## unsupported 8-cation-layer (101) slab cleaved from ferroelectric o-ZrO2 (Pca21), polar axis along c, 1×2 supercell, 1 O²⁻ transferred from the negative to the positive surface per 74 Å²
one-shot HSE06 on r2SCAN+rVV10 orbitals and geometries results
remark: not checked against measurements; the bare film is only metastable
energy change from the bare film (per pair of charges put on the faces, negative if favorable): -1.482 eV
change in ionisation energy from the bare film (from the bulk band edge, mean of both faces): -0.23 eV

## unsupported 8-cation-layer (011) slab cleaved from ferroelectric o-HfO2 (Pca21), P along [001], double-sided H2O adsorption (3 per face) with 1 H⁺ removed at P+ and re-adsorbed at P−, all per 37 Å² cell
r2SCAN+rVV10 results
remark: not checked against measurements; the bare film is only metastable
energy change from the bare film (per cell, taking up H2O, negative if favorable): -10.428 eV

## a free-standing (110) film of 6 cation layers cut from tetragonal (P42/nmc) Hf0.5Zr0.5O2, indexed on a 3.6 × 3.6 × 5.2 Å cell, Hf and Zr in alternate planes, with 1 × (O added as a peroxide) on each face per 26 Å² cell
r2SCAN+rVV10 results
remark: not checked against measurements; the bare film is only metastable; it may have no barrier to the lower form; only metastable
energy change from the bare film (per O added as a peroxide, taking up O2, negative if favorable): -0.253 eV
change in ionisation energy from the bare film (from the bulk band edge, mean of both faces): -0.21 eV